Relaxed structures from a DFT study of EtCp adsorbed on Al-terminated Ni2Al3(10-11)

They can include metastable forms and reference structures, such as a clean host or a free molecule. Learned potentials proposed many of the starting structures, and made any amorphous part.

A slab (Al60C7H9Ni30), relaxed in rev-vdW-DF2 with the first 50 atoms held:
106
Lattice="11.7163 0 0 -5.5533 10.3166 0 0 0 27.5" pbc="T T F"
Al 5.361 1.13 6
Al 1.908 3.193 6
Al -1.546 5.256 6
Al 6.716 7.32 6
Al 3.262 9.383 6
Al 2.685 0.572 6.108
Al 8.154 1.882 6.054
Al -0.769 2.635 6.108
Al 4.7 3.946 6.054
Al 7.493 4.698 6.108
Al 1.246 6.009 6.054
Al 4.039 6.762 6.108
Al -2.208 8.072 6.054
Al 0.585 8.825 6.108
Al 6.055 10.136 6.054
Ni 9.837 0.777 7.418
Ni 6.383 2.841 7.418
Ni 2.929 4.904 7.418
Ni -0.524 6.967 7.418
Ni -3.978 9.031 7.418
Ni 7.162 0.221 7.528
Ni 3.708 2.284 7.528
Ni 0.254 4.348 7.528
Ni -3.2 6.411 7.528
Ni 5.063 8.474 7.528
Al 2.598 0.427 8.839
Al -0.856 2.49 8.839
Al 7.407 4.553 8.839
Al 3.953 6.617 8.839
Al 0.499 8.68 8.839
Al 5.391 1.179 8.892
Al 8.184 1.932 8.946
Al 1.937 3.243 8.892
Al 4.73 3.995 8.946
Al -1.517 5.306 8.892
Al 1.276 6.059 8.946
Al 6.746 7.369 8.892
Al -2.178 8.122 8.946
Al 3.292 9.433 8.892
Al 6.085 10.185 8.946
Ni 7.074 0.074 10.257
Ni 3.62 2.138 10.257
Ni 0.166 4.201 10.257
Ni -3.287 6.264 10.257
Ni 4.975 8.328 10.257
Ni 0.945 1.582 10.366
Ni 9.207 3.645 10.366
Ni 5.753 5.708 10.366
Ni 2.299 7.771 10.366
Ni -1.155 9.835 10.366
Al 4.674 3.861 11.634
Al 1.193 5.928 11.641
Al -2.255 7.983 11.643
Al 5.995 10.071 11.628
Al 2.604 0.45 11.696
Al 5.404 1.227 11.744
Al 8.091 1.781 11.692
Al -0.833 2.518 11.731
Al 3.972 6.63 11.7
Al 0.521 8.716 11.732
Al 1.982 3.284 11.755
Al 7.436 4.611 11.771
Al -1.494 5.338 11.805
Al 6.756 7.428 11.758
Al 3.327 9.47 11.752
Ni 9.114 3.478 13.146
Ni 0.823 1.386 13.219
Ni 6.44 2.891 13.23
Ni 3.001 4.997 13.24
Ni 5.64 5.51 13.233
Ni 2.196 7.588 13.177
Ni -3.931 9.139 13.227
Ni -1.268 9.654 13.178
Ni 9.854 0.865 13.271
Ni -0.479 7.048 13.272
Al 2.76 0.685 14.43
Al 5.453 1.056 14.414
Al 1.838 3.217 14.432
Al 4.518 3.604 14.38
Al 1.1 5.75 14.407
Al 4.113 6.896 14.435
Al 6.795 7.253 14.44
Al -2.367 7.838 14.418
Al 3.135 9.437 14.423
Al 5.831 9.78 14.353
Al 0.572 8.809 14.521
Al -0.796 2.627 14.555
Al -1.578 5.253 14.572
Al 8.086 1.801 14.665
Al 7.427 4.6 14.655
C 8.207 4.115 16.48
C -2.007 4.579 16.473
C 8.281 2.569 16.614
C -1.226 3.328 16.784
H 0.385 0.789 16.911
H 9.62 0.113 16.953
C 9.646 2.245 17.006
H -0.194 3.357 17.14
H 7.492 2.081 17.205
H -1.798 5.376 17.206
H 7.659 4.562 17.328
C 10.026 0.922 17.593
C -0.201 0.694 17.842
H 6.139 10.003 18.244
H 9.466 0.827 18.543
H 0.206 1.423 18.558

A slab (Al60C7H9Ni30), relaxed in rev-vdW-DF2 with the first 50 atoms held:
106
Lattice="11.7163 0 0 -5.5533 10.3166 0 0 0 27.5" pbc="T T F"
Al 5.361 1.13 6
Al 1.908 3.193 6
Al -1.546 5.256 6
Al 6.716 7.32 6
Al 3.262 9.383 6
Al 2.685 0.572 6.108
Al 8.154 1.882 6.054
Al -0.769 2.635 6.108
Al 4.7 3.946 6.054
Al 7.493 4.698 6.108
Al 1.246 6.009 6.054
Al 4.039 6.762 6.108
Al -2.208 8.072 6.054
Al 0.585 8.825 6.108
Al 6.055 10.136 6.054
Ni 9.837 0.777 7.418
Ni 6.383 2.841 7.418
Ni 2.929 4.904 7.418
Ni -0.524 6.967 7.418
Ni -3.978 9.031 7.418
Ni 7.162 0.221 7.528
Ni 3.708 2.284 7.528
Ni 0.254 4.348 7.528
Ni -3.2 6.411 7.528
Ni 5.063 8.474 7.528
Al 2.598 0.427 8.839
Al -0.856 2.49 8.839
Al 7.407 4.553 8.839
Al 3.953 6.617 8.839
Al 0.499 8.68 8.839
Al 5.391 1.179 8.892
Al 8.184 1.932 8.946
Al 1.937 3.243 8.892
Al 4.73 3.995 8.946
Al -1.517 5.306 8.892
Al 1.276 6.059 8.946
Al 6.746 7.369 8.892
Al -2.178 8.122 8.946
Al 3.292 9.433 8.892
Al 6.085 10.185 8.946
Ni 7.074 0.074 10.257
Ni 3.62 2.138 10.257
Ni 0.166 4.201 10.257
Ni -3.287 6.264 10.257
Ni 4.975 8.328 10.257
Ni 0.945 1.582 10.366
Ni 9.207 3.645 10.366
Ni 5.753 5.708 10.366
Ni 2.299 7.771 10.366
Ni -1.155 9.835 10.366
Al 4.677 3.861 11.637
Al 1.202 5.926 11.64
Al -2.262 7.993 11.643
Al 5.992 10.075 11.635
Al 2.6 0.452 11.705
Al 5.406 1.227 11.75
Al 8.095 1.782 11.699
Al 3.975 6.63 11.706
Al 0.521 8.719 11.723
Al -0.817 2.541 11.768
Al 1.987 3.283 11.751
Al 7.435 4.607 11.767
Al -1.487 5.358 11.755
Al 6.756 7.43 11.758
Al 3.327 9.468 11.75
Ni 9.852 0.859 13.235
Ni 0.815 1.389 13.242
Ni 6.447 2.894 13.235
Ni 9.123 3.49 13.151
Ni 2.998 4.993 13.246
Ni 5.648 5.505 13.244
Ni -0.473 7.058 13.245
Ni 2.193 7.587 13.187
Ni -3.932 9.133 13.245
Ni -1.27 9.651 13.19
Al 2.759 0.686 14.439
Al 5.452 1.065 14.425
Al 1.826 3.214 14.426
Al 4.514 3.596 14.379
Al 1.09 5.747 14.397
Al 4.104 6.883 14.44
Al 6.769 7.264 14.443
Al -2.371 7.799 14.411
Al 3.157 9.436 14.426
Al 5.831 9.802 14.373
Al -1.543 5.231 14.482
Al 0.585 8.828 14.502
Al 7.468 4.609 14.643
Al 8.094 1.79 14.694
Al -0.84 2.548 14.667
C 8.578 2.594 16.502
C 8.071 4.071 16.541
C 10.126 2.698 16.612
C -2.443 4.863 16.937
H 0.813 4.121 17.034
C -1.319 4.079 17.069
H 0.076 6.572 17.115
H 10.603 1.919 17.229
H 7.224 4.229 17.232
H -2.498 5.909 17.245
H 8.16 2.012 17.343
C -0.013 4.466 17.689
C 0.164 5.946 18.019
H 1.154 6.132 18.46
H 0.091 3.861 18.61
H -0.595 6.294 18.735

A slab (Al60C7H9Ni30), relaxed in rev-vdW-DF2 with the first 50 atoms held:
106
Lattice="11.7163 0 0 -5.5533 10.3166 0 0 0 27.5" pbc="T T F"
Al 5.361 1.13 6
Al 1.908 3.193 6
Al -1.546 5.256 6
Al 6.716 7.32 6
Al 3.262 9.383 6
Al 2.685 0.572 6.108
Al 8.154 1.882 6.054
Al -0.769 2.635 6.108
Al 4.7 3.946 6.054
Al 7.493 4.698 6.108
Al 1.246 6.009 6.054
Al 4.039 6.762 6.108
Al -2.208 8.072 6.054
Al 0.585 8.825 6.108
Al 6.055 10.136 6.054
Ni 9.837 0.777 7.418
Ni 6.383 2.841 7.418
Ni 2.929 4.904 7.418
Ni -0.524 6.967 7.418
Ni -3.978 9.031 7.418
Ni 7.162 0.221 7.528
Ni 3.708 2.284 7.528
Ni 0.254 4.348 7.528
Ni -3.2 6.411 7.528
Ni 5.063 8.474 7.528
Al 2.598 0.427 8.839
Al -0.856 2.49 8.839
Al 7.407 4.553 8.839
Al 3.953 6.617 8.839
Al 0.499 8.68 8.839
Al 5.391 1.179 8.892
Al 8.184 1.932 8.946
Al 1.937 3.243 8.892
Al 4.73 3.995 8.946
Al -1.517 5.306 8.892
Al 1.276 6.059 8.946
Al 6.746 7.369 8.892
Al -2.178 8.122 8.946
Al 3.292 9.433 8.892
Al 6.085 10.185 8.946
Ni 7.074 0.074 10.257
Ni 3.62 2.138 10.257
Ni 0.166 4.201 10.257
Ni -3.287 6.264 10.257
Ni 4.975 8.328 10.257
Ni 0.945 1.582 10.366
Ni 9.207 3.645 10.366
Ni 5.753 5.708 10.366
Ni 2.299 7.771 10.366
Ni -1.155 9.835 10.366
Al 8.109 1.799 11.641
Al 4.646 3.867 11.643
Al 1.183 5.949 11.634
Al 6.032 10.051 11.636
Al -0.835 2.504 11.705
Al 7.429 4.593 11.726
Al 3.955 6.642 11.705
Al -2.267 7.972 11.7
Al 2.626 0.48 11.765
Al 5.42 1.231 11.755
Al 1.947 3.304 11.758
Al -1.481 5.342 11.75
Al 6.76 7.417 11.75
Al 0.536 8.729 11.766
Al 3.342 9.473 11.75
Ni -1.24 9.681 13.15
Ni 9.906 0.867 13.246
Ni 0.837 1.38 13.241
Ni 6.433 2.93 13.25
Ni 9.1 3.461 13.186
Ni 2.975 5.009 13.243
Ni 5.64 5.524 13.19
Ni -0.51 7.051 13.237
Ni 2.171 7.578 13.239
Ni -3.914 9.082 13.234
Al 7.996 1.62 14.4
Al -0.705 2.759 14.438
Al 1.959 3.139 14.441
Al 4.534 3.677 14.409
Al -1.656 5.313 14.426
Al 1.022 5.677 14.373
Al 4.117 6.878 14.437
Al 6.814 7.251 14.425
Al 3.182 9.404 14.424
Al 5.868 9.783 14.376
Al 5.358 1.107 14.486
Al 7.491 4.694 14.509
Al 2.65 0.483 14.639
Al -2.261 7.988 14.701
Al 0.521 8.745 14.657
C -1.773 8.8 16.506
C -2.294 10.275 16.537
C -0.225 8.918 16.605
C 4.461 0.765 16.899
C 0.042 10.31 17.024
H 2.184 10.307 17.103
H 2.421 0.116 17.237
H 4.413 1.815 17.2
H 0.265 8.152 17.228
H -2.181 8.221 17.352
C 6.883 0.439 17.644
H 6.989 1.535 17.556
C 6.959 0.03 19.125
H 1.321 9.257 19.238
H 7.918 0.344 19.561
H 6.148 0.495 19.702

A slab (Al60C7H9Ni30), relaxed in rev-vdW-DF2 with the first 50 atoms held:
106
Lattice="11.7163 0 0 -5.5533 10.3166 0 0 0 27.5" pbc="T T F"
Al 5.361 1.13 6
Al 1.908 3.193 6
Al -1.546 5.256 6
Al 6.716 7.32 6
Al 3.262 9.383 6
Al 2.685 0.572 6.108
Al 8.154 1.882 6.054
Al -0.769 2.635 6.108
Al 4.7 3.946 6.054
Al 7.493 4.698 6.108
Al 1.246 6.009 6.054
Al 4.039 6.762 6.108
Al -2.208 8.072 6.054
Al 0.585 8.825 6.108
Al 6.055 10.136 6.054
Ni 9.837 0.777 7.418
Ni 6.383 2.841 7.418
Ni 2.929 4.904 7.418
Ni -0.524 6.967 7.418
Ni -3.978 9.031 7.418
Ni 7.162 0.221 7.528
Ni 3.708 2.284 7.528
Ni 0.254 4.348 7.528
Ni -3.2 6.411 7.528
Ni 5.063 8.474 7.528
Al 2.598 0.427 8.839
Al -0.856 2.49 8.839
Al 7.407 4.553 8.839
Al 3.953 6.617 8.839
Al 0.499 8.68 8.839
Al 5.391 1.179 8.892
Al 8.184 1.932 8.946
Al 1.937 3.243 8.892
Al 4.73 3.995 8.946
Al -1.517 5.306 8.892
Al 1.276 6.059 8.946
Al 6.746 7.369 8.892
Al -2.178 8.122 8.946
Al 3.292 9.433 8.892
Al 6.085 10.185 8.946
Ni 7.074 0.074 10.257
Ni 3.62 2.138 10.257
Ni 0.166 4.201 10.257
Ni -3.287 6.264 10.257
Ni 4.975 8.328 10.257
Ni 0.945 1.582 10.366
Ni 9.207 3.645 10.366
Ni 5.753 5.708 10.366
Ni 2.299 7.771 10.366
Ni -1.155 9.835 10.366
Al 8.091 1.822 11.635
Al 1.224 5.924 11.637
Al -2.252 7.989 11.639
Al 6 10.057 11.644
Al 2.62 0.466 11.723
Al -0.854 2.516 11.705
Al 1.952 3.29 11.75
Al 4.641 3.845 11.699
Al 0.521 8.694 11.706
Al 5.426 1.215 11.75
Al 7.445 4.604 11.768
Al -1.467 5.346 11.751
Al 3.981 6.671 11.766
Al 6.775 7.421 11.755
Al 3.302 9.493 11.758
Ni 9.884 0.88 13.245
Ni 0.83 1.397 13.19
Ni 6.398 2.922 13.235
Ni 9.077 3.452 13.242
Ni 2.993 4.957 13.235
Ni 5.668 5.553 13.151
Ni -0.456 7.056 13.246
Ni 2.194 7.568 13.243
Ni -3.927 9.122 13.246
Ni -1.261 9.65 13.187
Al 5.257 1.182 14.426
Al 7.931 1.549 14.373
Al -0.694 2.749 14.439
Al 1.998 3.128 14.425
Al -1.627 5.276 14.426
Al 1.061 5.66 14.379
Al -2.365 7.809 14.395
Al 0.65 8.947 14.439
Al 3.315 9.327 14.442
Al 5.892 9.863 14.411
Al 2.685 0.575 14.502
Al 6.717 7.296 14.482
Al 4.013 6.671 14.643
Al 4.641 3.853 14.695
Al 7.423 4.614 14.666
C 5.127 4.658 16.503
C 4.615 6.134 16.542
C 6.674 4.768 16.612
C 5.813 6.93 16.937
H -2.645 6.208 17.025
C 6.941 6.151 17.067
H -3.404 8.653 17.109
H 7.155 3.993 17.23
H 3.766 6.288 17.231
H 5.754 7.976 17.245
H 4.711 4.075 17.343
C -3.471 6.547 17.683
C -3.302 8.027 18.012
H -2.31 8.222 18.444
H 8.357 5.942 18.604
H -4.058 8.368 18.736

A slab (Al60C7H9Ni30), relaxed in rev-vdW-DF2 with the first 50 atoms held:
106
Lattice="11.7163 0 0 -5.5533 10.3166 0 0 0 27.5" pbc="T T F"
Al 5.361 1.13 6
Al 1.908 3.193 6
Al -1.546 5.256 6
Al 6.716 7.32 6
Al 3.262 9.383 6
Al 2.685 0.572 6.108
Al 8.154 1.882 6.054
Al -0.769 2.635 6.108
Al 4.7 3.946 6.054
Al 7.493 4.698 6.108
Al 1.246 6.009 6.054
Al 4.039 6.762 6.108
Al -2.208 8.072 6.054
Al 0.585 8.825 6.108
Al 6.055 10.136 6.054
Ni 9.837 0.777 7.418
Ni 6.383 2.841 7.418
Ni 2.929 4.904 7.418
Ni -0.524 6.967 7.418
Ni -3.978 9.031 7.418
Ni 7.162 0.221 7.528
Ni 3.708 2.284 7.528
Ni 0.254 4.348 7.528
Ni -3.2 6.411 7.528
Ni 5.063 8.474 7.528
Al 2.598 0.427 8.839
Al -0.856 2.49 8.839
Al 7.407 4.553 8.839
Al 3.953 6.617 8.839
Al 0.499 8.68 8.839
Al 5.391 1.179 8.892
Al 8.184 1.932 8.946
Al 1.937 3.243 8.892
Al 4.73 3.995 8.946
Al -1.517 5.306 8.892
Al 1.276 6.059 8.946
Al 6.746 7.369 8.892
Al -2.178 8.122 8.946
Al 3.292 9.433 8.892
Al 6.085 10.185 8.946
Ni 7.074 0.074 10.257
Ni 3.62 2.138 10.257
Ni 0.166 4.201 10.257
Ni -3.287 6.264 10.257
Ni 4.975 8.328 10.257
Ni 0.945 1.582 10.366
Ni 9.207 3.645 10.366
Ni 5.753 5.708 10.366
Ni 2.299 7.771 10.366
Ni -1.155 9.835 10.366
Al 8.129 1.797 11.631
Al 4.644 3.866 11.642
Al 1.201 5.92 11.644
Al -2.268 8.01 11.63
Al 5.44 1.224 11.747
Al 7.428 4.571 11.701
Al 3.974 6.652 11.729
Al 6.778 7.408 11.746
Al 0.505 8.707 11.701
Al 3.306 9.475 11.749
Al 5.995 10.038 11.673
Al 2.63 0.468 11.752
Al -0.827 2.543 11.763
Al 1.957 3.273 11.815
Al -1.504 5.367 11.754
Ni 0.849 1.407 13.145
Ni 9.889 0.826 13.23
Ni 6.457 2.937 13.228
Ni 9.1 3.443 13.231
Ni 5.65 5.523 13.183
Ni -0.474 7.072 13.226
Ni 2.183 7.595 13.18
Ni -1.281 9.642 13.228
Ni 2.978 4.988 13.27
Ni -3.962 9.111 13.261
Al 5.291 1.16 14.419
Al 7.966 1.549 14.377
Al 4.555 3.684 14.41
Al 7.568 4.819 14.439
Al -1.467 5.19 14.434
Al 1.091 5.771 14.419
Al 6.607 7.36 14.414
Al -2.418 7.724 14.364
Al 0.647 8.933 14.443
Al 3.334 9.316 14.428
Al 4.029 6.755 14.512
Al 2.645 0.528 14.604
Al -0.812 2.538 14.623
Al 1.891 3.193 14.593
Al 5.972 10.025 14.609
C 1.466 2.424 16.444
C -0.075 2.106 16.484
C 2.153 1.037 16.592
C -0.145 0.626 16.782
H -3.543 8.48 16.866
C 1.125 0.098 17.007
H 10.663 0.151 17.162
H 3.086 1.001 17.172
H -0.608 2.687 17.256
H 1.755 3.096 17.272
H 5.705 8.053 17.35
C -4.104 9.084 17.611
C 6.433 8.278 18.145
H -3.371 9.271 18.418
H 6.778 7.319 18.559
H 5.906 8.823 18.943

A slab (Al60C7H9Ni30), relaxed in rev-vdW-DF2 with the first 50 atoms held:
106
Lattice="11.7163 0 0 -5.5533 10.3166 0 0 0 27.5" pbc="T T F"
Al 5.361 1.13 6
Al 1.908 3.193 6
Al -1.546 5.256 6
Al 6.716 7.32 6
Al 3.262 9.383 6
Al 2.685 0.572 6.108
Al 8.154 1.882 6.054
Al -0.769 2.635 6.108
Al 4.7 3.946 6.054
Al 7.493 4.698 6.108
Al 1.246 6.009 6.054
Al 4.039 6.762 6.108
Al -2.208 8.072 6.054
Al 0.585 8.825 6.108
Al 6.055 10.136 6.054
Ni 9.837 0.777 7.418
Ni 6.383 2.841 7.418
Ni 2.929 4.904 7.418
Ni -0.524 6.967 7.418
Ni -3.978 9.031 7.418
Ni 7.162 0.221 7.528
Ni 3.708 2.284 7.528
Ni 0.254 4.348 7.528
Ni -3.2 6.411 7.528
Ni 5.063 8.474 7.528
Al 2.598 0.427 8.839
Al -0.856 2.49 8.839
Al 7.407 4.553 8.839
Al 3.953 6.617 8.839
Al 0.499 8.68 8.839
Al 5.391 1.179 8.892
Al 8.184 1.932 8.946
Al 1.937 3.243 8.892
Al 4.73 3.995 8.946
Al -1.517 5.306 8.892
Al 1.276 6.059 8.946
Al 6.746 7.369 8.892
Al -2.178 8.122 8.946
Al 3.292 9.433 8.892
Al 6.085 10.185 8.946
Ni 7.074 0.074 10.257
Ni 3.62 2.138 10.257
Ni 0.166 4.201 10.257
Ni -3.287 6.264 10.257
Ni 4.975 8.328 10.257
Ni 0.945 1.582 10.366
Ni 9.207 3.645 10.366
Ni 5.753 5.708 10.366
Ni 2.299 7.771 10.366
Ni -1.155 9.835 10.366
Al 8.122 1.797 11.64
Al 4.648 3.859 11.649
Al 1.188 5.94 11.64
Al 5.433 1.219 11.75
Al -0.841 2.5 11.707
Al 7.425 4.579 11.705
Al 3.968 6.65 11.71
Al -2.283 7.981 11.708
Al 0.5 8.697 11.706
Al 6.014 10.026 11.707
Al 2.623 0.469 11.759
Al 1.953 3.299 11.75
Al -1.484 5.352 11.763
Al 6.77 7.409 11.757
Al 3.315 9.481 11.77
Ni 0.854 1.418 13.188
Ni 6.451 2.925 13.249
Ni 9.097 3.465 13.187
Ni 5.642 5.525 13.184
Ni 2.195 7.589 13.187
Ni -3.93 9.098 13.212
Ni -1.257 9.678 13.188
Ni 9.936 0.853 13.301
Ni 2.974 5.009 13.253
Ni -0.504 7.091 13.3
Al 5.313 1.15 14.423
Al 7.995 1.567 14.398
Al -0.708 2.764 14.436
Al 1.943 3.164 14.422
Al 4.556 3.706 14.437
Al 7.511 4.761 14.447
Al -1.647 5.327 14.446
Al 1.045 5.724 14.4
Al 0.671 8.944 14.431
Al 4.096 6.819 14.463
Al 6.745 7.332 14.466
Al 3.364 9.329 14.46
Al 2.656 0.532 14.66
Al -2.288 8.035 14.719
Al 6.053 10.025 14.693
C -3.344 10.1 16.514
C -4.881 9.863 16.604
C -2.716 8.688 16.661
H -2.86 5.912 17.123
C 6.701 8.462 17.073
H 0.143 0.273 17.245
H 6.36 5.431 17.243
C -3.802 7.823 17.172
H 2.556 0.46 17.314
H -1.786 8.651 17.251
H 5.751 8.031 17.395
C 8.187 6.488 17.793
C 6.961 5.65 18.143
H 7.256 4.691 18.591
H -2.927 6.67 18.704
H 6.306 6.17 18.858
